PBEsol+D3(BJ) gives AuKO$_2$ (space group Cmcm, orthorhombic) (remark: doubtful: it relaxed to a cell whose proportions differ from the given one's by over 8%) a formation energy from the elements of -0.82 eV/atom.

r²SCAN gives Ruddlesden-Popper Ba$_2$O$_4$Sn (space group I4/mmm, tetragonal) (+1.6% biaxial strain parallel to (001), zero out-of-plane strain) a lowest zone-center optical phonon frequency (negative if imaginary) of 83.11 cm⁻¹, a mean high-frequency relative permittivity of 3.993, an isotropically averaged refractive index n(λ → ∞) of 1.998 and a birefringence n$_∥$ − n$_⊥$ relative to the optic axis of 0.021.

PBEsol predicts that NbSi$_2$Ta$_2$ (space group P4/mbm, tetragonal) has a mean atomic volume of 15.5 Å³/atom.

PBEsol predicts that YZn$_2$ (space group Fd$\bar{3}$m, cubic) has a density of states within about 0.2 eV of the Fermi energy of 0.704 states/eV per atom, an unscreened plasma energy averaged over polarisation directions of 4.064 eV and an orientationally averaged ρλ figure of merit of 14.34 10⁻¹⁶ Ω m².

SevenNet-l3i5 (machine-learned potential) predicts that ordered Ga$_{0.25}$Al$_{0.75}$As$_{0.75}$Sb$_{0.25}$ (space group Cm, monoclinic) has a polycrystalline shear modulus in the Voigt-Reuss-Hill approximation of 28.31 GPa, a VRH-averaged elastic modulus E of 73.34 GPa, a VRH Poisson's ratio of 0.295, a Vickers hardness (empirical model) of 4.274 GPa, a longitudinal sound speed in the polycrystalline material of 4.880 km/s and an aggregate shear-wave velocity V$_S$ of 2.629 km/s.

r2SCAN+D3(BJ) gives BiNa$_2$O$_4$Y (space group P2/m, monoclinic) a formation energy from the elements of -2.27 eV/atom.

M06 predicts that Al$_3$CuGaInO$_8$ (space group R3m, rhombohedral) ((0001) in-plane biaxial strain of -1%) has a calculated minimum vertical band gap of 2.296 eV.

PBEsol predicts that LaMgSn (space group P4/nmm, tetragonal) has a second-order elastic constant C$_{33}$ of 78.21 GPa, a second-order elastic constant C$_{44}$ of 23.92 GPa, an unscreened plasma energy averaged over polarisation directions of 2.632 eV, an intraband plasma frequency ω$_p$ (E ∥ ab) of 2.828 eV, an unscreened plasma frequency along c of 2.190 eV and an orientationally averaged ρλ figure of merit of 24.00 10⁻¹⁶ Ω m².

r²SCAN gives InSbSn (space group F$\bar{4}$3m, cubic) an a-axis lattice constant of 7.289 Å, a density ρ of 6.093 g/cc, an avg. NN distance r$_{NN}$ of 3.156 Å and an avg. distance from Sb to its 4 NNs of 3.156 Å.

PBEsol predicts that YHfIr2 (space group P4/mmm) has a bulk resistivity at room temperature of 21.7 μΩ-cm.

PBEsol gives PScSeZr (space group R3m, rhombohedral) a density of states within about 0.2 eV of the Fermi energy of 0.291 states/eV per atom, a mean carrier speed at the Fermi energy of 3.301 10⁵ m/s, a polycrystalline shear modulus in the Voigt-Reuss-Hill approximation of 60.74 GPa, a VRH-averaged elastic modulus E of 153.7 GPa, a second-order elastic constant C$_{11}$ of 173.3 GPa and a second-order elastic constant C$_{12}$ of 62.72 GPa.

PBEsol gives Zr6Si2P (space group P-62m) (remark: without LO-TO splitting) an ω$_{max}$(Γ) of 393 cm⁻¹.